Computed values

trigonal SrZrTeO$_6$ [P312, No. 149] by r²SCAN => r2SCAN phonon thermal conductivity κ$_{ph}$ in the direction of best heat conduction at 300 K 6.06 W/m·K
Sr2CaUO6 [P21/c] by r²SCAN => r2SCAN phonon thermal conductivity κ$_{ph}$ in the direction of best heat conduction at 300 K 3.23 W/m·K
magnesium aluminum oxide spinel [Fd$\bar{3}$m, No. 227] by r²SCAN => r2SCAN phonon thermal conductivity κ$_{ph}$ in the direction of best heat conduction at 300 K 35.72 W/m·K
rhombohedral CaTi(BO$_3$)$_2$ [R$\bar{3}$, No. 148] by r²SCAN => r2SCAN phonon thermal conductivity κ$_{ph}$ in the direction of best heat conduction at 300 K 9.96 W/m·K
tetragonal strontium magnesium tungstate [I4/m, No. 87] by r²SCAN => r2SCAN phonon thermal conductivity κ$_{ph}$ in the direction of best heat conduction at 300 K 3.10 W/m·K
trigonal Sr$_3$Al$_3$Ge$_2$SbO$_{14}$ [P321, No. 150] by r²SCAN => r2SCAN phonon thermal conductivity κ$_{ph}$ in the direction of best heat conduction at 300 K 3.06 W/m·K
monoclinic GaAl$_3$N$_4$ [Cm, No. 8] by r²SCAN => r2SCAN phonon thermal conductivity κ$_{ph}$ in the direction of best heat conduction at 300 K 173.15 W/m·K
olivine-type dicalcium germanate by r²SCAN => r2SCAN phonon thermal conductivity κ$_{ph}$ in the direction of best heat conduction at 300 K 8.07 W/m·K
monoclinic ZrSnO$_4$ [P2/c, No. 13], temperature: 300 by r²SCAN => r2SCAN phonon thermal conductivity κ$_{ph}$ in the direction of best heat conduction at 300 K 14.49 W/m·K, lattice contribution to the thermal conductivity at 300 K (directional average, single isotope per element, r2SCAN + BTE) 12.78 W/m·K, relative weight of four-phonon processes in the scattering of heat-conducting phonons at 300 K (r2SCAN Boltzmann transport) 3.0 %, κ-weighted median phonon MFP (r2SCAN, BTE, 300 K) 48.1 nm, κ$_L$ along a at 300 K (BTE, r2SCAN) 13.81 W/m·K, lattice thermal conductivity along the b axis at 300 K (BTE, r2SCAN) 10.33 W/m·K
orthorhombic MgZr$_2$O$_5$ [Cmcm, No. 63] by r²SCAN => r2SCAN phonon thermal conductivity κ$_{ph}$ in the direction of best heat conduction at 300 K 10.37 W/m·K
Y3GaO6 [Cmc21] by r²SCAN => r2SCAN phonon thermal conductivity κ$_{ph}$ in the direction of best heat conduction at 300 K 7.23 W/m·K
Y3ScO6 [Ia-3] by r²SCAN => r2SCAN phonon thermal conductivity κ$_{ph}$ in the direction of best heat conduction at 300 K 8.89 W/m·K
Ag2MgGeO4 [Pc], temperature: 300 by r²SCAN => r2SCAN phonon thermal conductivity κ$_{ph}$ in the direction of best heat conduction at 300 K 0.835 W/m·K, lattice contribution to the thermal conductivity at 300 K (directional average, single isotope per element, r2SCAN + BTE) 0.77 W/m·K, relative weight of four-phonon processes in the scattering of heat-conducting phonons at 300 K (r2SCAN Boltzmann transport) 31.3 %, κ-weighted median phonon MFP (r2SCAN, BTE, 300 K) 1.3 nm, κ$_L$ along a at 300 K (BTE, r2SCAN) 0.83 W/m·K, lattice thermal conductivity along the b axis at 300 K (BTE, r2SCAN) 0.67 W/m·K
ZrGe2O6 [P-31m] by r²SCAN => r2SCAN phonon thermal conductivity κ$_{ph}$ in the direction of best heat conduction at 300 K 17.77 W/m·K
orthorhombic La$_3$AlTe$_6$ [Cmc2$_1$, No. 36] by r²SCAN => r2SCAN phonon thermal conductivity κ$_{ph}$ in the direction of best heat conduction at 300 K 1.50 W/m·K
monoclinic iron orthotantalate [P2/c, No. 13], temperature: 300 by r²SCAN (remark: without scattering by spins) => r2SCAN phonon thermal conductivity κ$_{ph}$ in the direction of best heat conduction at 300 K 9.52 W/m·K, lattice contribution to the thermal conductivity at 300 K (directional average, single isotope per element, r2SCAN + BTE) 7.89 W/m·K, κ$_L$ along a at 300 K (BTE, r2SCAN) 8.66 W/m·K, lattice thermal conductivity along the b axis at 300 K (BTE, r2SCAN) 5.53 W/m·K, lattice thermal conductivity along [001] at 300 K obtained by solving the BTE with r2SCAN force constants 9.46 W/m·K
La2Pd2O5 [P42/m] by r²SCAN => r2SCAN phonon thermal conductivity κ$_{ph}$ in the direction of best heat conduction at 300 K 10.37 W/m·K
rhombohedral magnesium zirconium trioxide [R3c, No. 161] by r²SCAN => r2SCAN phonon thermal conductivity κ$_{ph}$ in the direction of best heat conduction at 300 K 11.26 W/m·K
orthorhombic perovskite lanthanum scandium oxide by r²SCAN => r2SCAN phonon thermal conductivity κ$_{ph}$ in the direction of best heat conduction at 300 K 5.53 W/m·K
Ag2ZnSiTe4 [I-4] by r²SCAN => r2SCAN phonon thermal conductivity κ$_{ph}$ in the direction of best heat conduction at 300 K 1.28 W/m·K
pyrochlore yttrium digermanate by r²SCAN => r2SCAN phonon thermal conductivity κ$_{ph}$ in the direction of best heat conduction at 300 K 7.61 W/m·K
YAgTe2 [P-421m] by r²SCAN => r2SCAN phonon thermal conductivity κ$_{ph}$ in the direction of best heat conduction at 300 K 1.01 W/m·K
Sr2Al2SiO7 [Cmm2], temperature: 300 by r²SCAN => r2SCAN phonon thermal conductivity κ$_{ph}$ in the direction of best heat conduction at 300 K 4.14 W/m·K, lattice contribution to the thermal conductivity at 300 K (directional average, single isotope per element, r2SCAN + BTE) 3.93 W/m·K, relative weight of four-phonon processes in the scattering of heat-conducting phonons at 300 K (r2SCAN Boltzmann transport) 11.2 %, κ-weighted median phonon MFP (r2SCAN, BTE, 300 K) 41.2 nm, κ$_L$ along a at 300 K (BTE, r2SCAN) 4.14 W/m·K, lattice thermal conductivity along the b axis at 300 K (BTE, r2SCAN) 4.13 W/m·K
AlTa2O6 [P21/c], temperature: 300 by r²SCAN => r2SCAN phonon thermal conductivity κ$_{ph}$ in the direction of best heat conduction at 300 K 8.93 W/m·K, lattice contribution to the thermal conductivity at 300 K (directional average, single isotope per element, r2SCAN + BTE) 8.70 W/m·K, relative weight of four-phonon processes in the scattering of heat-conducting phonons at 300 K (r2SCAN Boltzmann transport) 4.8 %, κ-weighted median phonon MFP (r2SCAN, BTE, 300 K) 51.0 nm, κ$_L$ along a at 300 K (BTE, r2SCAN) 8.51 W/m·K, lattice thermal conductivity along the b axis at 300 K (BTE, r2SCAN) 8.93 W/m·K